Within HSE06 hybrid DFT, rhodium at the indium position (RhIn) in bixbyite In₂O₃ (charge +2, spin 1, on the In site with 6 O at a mean 2.18 Å, about Ci symmetry, nucleus: Rh with 6 O at 1.87 to 2.03 Å, part of the defect and with the most spin) (remark: transition-metal guests' couplings missed their lab check; the orbital term is left out, and may be large) is found to have an isotropic ¹⁰³Rh hyperfine coupling a of 34.8 MHz and an axial ¹⁰³Rh hyperfine coupling b (A∥ = a + 2b) of -10.4 MHz. interstitial H in amorphous In-Hf-Zn-O with an In:Hf:Zn atomic ratio of 3:1:2 (charge +1, as a hydroxyl whose O is bonded to Zn at 2.10 Å, Zn at 2.17 Å, In at 2.22 Å, with the next O 1.6 Å from H) was studied in r2SCAN meta-GGA (remark: a learned potential made the glass; this method's wavenumbers just missed their lab check), where its harmonic O-H stretch wavenumber equals 2862 cm-1, its O-H bond length equals 1.009 Å and its Bader charge of H equals 0.63 e. Within r²SCAN+rVV10, a surface O atom (bonded to 2 Al, and to Ni of the adsorbate; accepting an H bond from O; 0.1 Å below the adsorbate-free surface's top heavy atom) beside the adsorbed product of the step O-H* + NiCp2 → O-Ni(C5H5)* + CpH on (0001)-oriented α-Al₂O₃ with its surface hydroxylated to 15.3 bridging OH per nm² (coverage 0.73 per nm²) (remark: the product may have lower forms) is found to have a shortest bond length O-Al of 1.76 Å, a longest bond length O-Al of 1.84 Å, a bond length O-Ni (to the adsorbate) of 1.94 Å and a hydrogen-bond length from H to its acceptor (accepted from O) of 1.99 Å. Within HSE06 hybrid DFT, selenium at the fluorine position (SeF) in α-AlF₃ (R-3c) (with the pure elements as reservoirs) (remark: not checked against measurements) is found to have a formation energy with Fermi level in mid gap of 7.85 eV, a most stable charge with Fermi level in mid gap of 0.00 e, a formation energy with Fermi level at valence band top (charge +4) of -4.07 eV, a formation energy with Fermi level at valence band top (charge +3) of -2.91 eV, a formation energy with Fermi level at valence band top (charge +1) of 3.45 eV and a formation energy with Fermi level at valence band top (charge 0) of 7.85 eV. The etch step (*O)2SiF2 + HF(g) + HF(g) → (*O)SiF3 + *OH + HF(g) (HF breaking the Si-O back bond, with a second HF as the proton's relay; once the site has reacted with 1 HF) on amorphous SiO₂ with a free OH density of 1.4 nm⁻² (at the Si that starts bonded to F at 1.58, F at 1.58, O at 1.59 and O at 1.61 Å, whose 1.59 Å bond breaks, 1.45 nm² cell) was studied in rev-vdW-DF2//r²SCAN+rVV10 (remark: not checked against measurements; one patch of a glass that a learned potential made; one site of one small amorphous model; the surface is metastable, as it has a lower form), where its co-adsorption energy of both molecules before reaction (negative if bound) equals -0.93 eV. Within HSE06 hybrid DFT, gold at the hafnium position (AuHf) in ordered Hf₀.₅Zr₀.₅O₂ (Pc) (polar orthorhombic phase, Hf and Zr in alternate (001) planes, charge 0, spin 1/2, about C1 symmetry, nucleus: O with 1 Au at 2.05 Å, 1 Hf at 2.19 Å and 2 Zr at 2.20 to 2.32 Å, 2.56 Å from the atom with the most spin) is found to have a principal ¹⁷O hyperfine value (smallest in size) of -5.17 MHz, a principal ¹⁷O hyperfine value (middle in size) of -5.40 MHz, a principal ¹⁷O hyperfine value (largest in size) of -23.9 MHz and a core-polarization part of the isotropic ¹⁷O hyperfine coupling of 4.71 MHz. tetragonal P42/nmc Hf₀.₅Zr₀.₅O₂ with Tm substituting 6.25% of the cation sites and charge-compensating vacancies on 1.56% of the O sites (stress-free, one quasi-random Hf15Zr15Tm2O63 cell) was studied in DFT-LDA (remark: the same calculation in r2SCAN+rVV10 missed its lab check), where its energy relative to the polar Pca21 phase equals 3.5 meV per formula unit. Within r2SCAN meta-GGA, an O atom (bonded to 3 Ga at 1.86 to 1.93 Å) (the higher in coupling of 2 such) in non-crystalline Ga₂O₃ (defect-free, quenched sample 6) (remark: such values missed their lab check; a learned potential made the glass) is found to have a quadrupole coupling C_Q of ¹⁷O of 6.58 MHz and a field-gradient asymmetry η of 0.19.